Lu-doped wurtzite AlN with Lu on 8.33% of cation sites, (0001) film, 0% biaxial strain, one Al44Lu4N48 SQS, single-domain / PBEsol (remark: the same calculation in r2SCAN+rVV10 missed its lab check) / piezoelectric modulus d33,f of a laterally clamped film along the surface normal 5.88 pm/V
wurtzite AlN doped with 50% Sc on the cation sites, with the dopants aligned in continuous columns along the c axis, fully relaxed Al24Sc24N48 supercell, single-domain / LDA (remark: functionals disagree widely) / d33,f (clamped film, along c) 43.51 pm/V
Sc-doped wurtzite GaN with Sc on 8.33% of cation sites, (0001) film, -1% biaxial strain, one Ga44Sc4N48 SQS, single-domain / r²SCAN+rVV10 (remark: this method missed its lab check) / piezoelectric modulus d33,f of a laterally clamped film along the surface normal 2.19 pm/V
Sr-substituted polar orthorhombic ZrO2 with Sr on 3.12% of cation sites and 1.56% of the O sites vacant to compensate it, film orientation (001), biaxial strain +2%, alloy model: one Zr31SrO63 SQS, domain state: single, tensor axes: 1 = long axis, 3 = P direction from the fluorite reference / LDA (remark: not checked against measurements) / piezoelectric modulus d33,f of a laterally clamped film along the surface normal -6.87 pm/V
Ga-doped wurtzite Al0.75Sc0.25N with Ga on 8.33% of cation sites, (0001) film, +1% biaxial strain, one Al32Sc12Ga4N48 SQS, single-domain / PBEsol (remark: the same calculation in r2SCAN+rVV10 missed its lab check) / piezoelectric modulus d33,f of a laterally clamped film along the surface normal 12.31 pm/V
polar orthorhombic (Pca21) Hf0.5Zr0.5O2 with Sr on 3.12% of the cation sites and compensating vacancies on 1.56% of the O sites, (001) film at -3% biaxial strain, one quasi-random Zr16Hf15SrO63 cell, single domain, axis 1 the long one and 3 along the polarization as counted from fluorite / PBEsol (remark: not checked against measurements; functionals disagree widely) / piezoelectric modulus d33,f of a laterally clamped film along the surface normal -1.49 pm/V
Pca2₁ ZrO2 with 6.25% Ge on the cation sites, film orientation (111), biaxial strain +2%, alloy model: one Zr30Ge2O64 SQS, domain state: single, tensor axes: 1 = long axis, 3 = P direction from the fluorite reference / r2SCAN (remark: not checked against measurements; the polar phase is strongly distorted) / piezoelectric modulus d33,f of a laterally clamped film along the surface normal 2.49 pm/V
wurtzite Al0.67Sc0.33N with La on 8.33% of the cation sites, (0001) film at +1% biaxial strain, one quasi-random Al28Sc16La4N48 cell, single domain / PBEsol (remark: the same calculation in r2SCAN+rVV10 missed its lab check) / piezoelectric modulus d33,f of a laterally clamped film along the surface normal 15.86 pm/V
wurtzite AlN with Lu on 16.7% of the cation sites, (0001) film at -2% biaxial strain, one quasi-random Al40Lu8N48 cell, single domain / LDA (remark: the same calculation in r2SCAN+rVV10 missed its lab check) / piezoelectric modulus d33,f of a laterally clamped film along the surface normal 4.48 pm/V
Be-doped wurtzite ZnO with Be on 25% of cation sites, (0001) film, -1% biaxial strain, one Zn36Be12O48 SQS, single-domain / PBEsol (remark: the same calculation in r2SCAN+rVV10 missed its lab check) / piezoelectric modulus d33,f of a laterally clamped film along the surface normal 3.36 pm/V
Al-doped polar orthorhombic (Pca2_1) ZrO2 with Al on 6.25% of cation sites, compensating vacancies on 1.56% and uncompensated vacancies on 1.56% of the O sites, stress-free, one Zr30Al2O62 SQS, monodomain, 1 = long axis, 3 = polarization direction with fluorite as the nonpolar reference / r²SCAN+rVV10 (remark: not checked against measurements) / d33,f (clamped film, along c) -5.89 pm/V
Be-substituted polar orthorhombic ZrO2 with Be on 3.12% of cation sites and 1.56% of the O sites vacant to compensate it, stress-free, one Zr31BeO63 SQS, monodomain, 1 = long axis, 3 = polarization direction with fluorite as the nonpolar reference / HSE06 (remark: not checked against measurements) / d33,f (clamped film, along c) -7.53 pm/V
wurtzite AlN with Zn on 8.33% of the cation sites and Ti on 8.33% of the cation sites, (0001) film at +2% biaxial strain, one quasi-random Al40Zn4Ti4N48 cell, single domain / LDA (remark: the same calculation in r2SCAN+rVV10 missed its lab check) / piezoelectric modulus d33,f of a laterally clamped film along the surface normal 9.72 pm/V
Mg-Si co-doped wurtzite AlN with 8.33% Mg and 8.33% Si on the cation sites, (0001) film, 0% biaxial strain, one Al40Mg4Si4N48 SQS, single-domain / LDA (remark: the same calculation in r2SCAN+rVV10 missed its lab check) / piezoelectric modulus d33,f of a laterally clamped film along the surface normal 4.68 pm/V
Ga-substituted polar orthorhombic ZrO2 with Ga on 6.25% of cation sites and 1.56% of the O sites vacant to compensate it, film orientation (111), biaxial strain 0%, alloy model: one Zr30Ga2O63 SQS, domain state: single, tensor axes: 1 = long axis, 3 = P direction from the fluorite reference / r2SCAN (remark: not checked against measurements) / piezoelectric modulus d33,f of a laterally clamped film along the surface normal -4.68 pm/V
Gd-doped wurtzite AlN with Gd on 8.33% of cation sites, (0001) film, -1% biaxial strain, one Al44Gd4N48 SQS, single-domain / r²SCAN+rVV10 (remark: this method missed its lab check) / piezoelectric modulus d33,f of a laterally clamped film along the surface normal 3.97 pm/V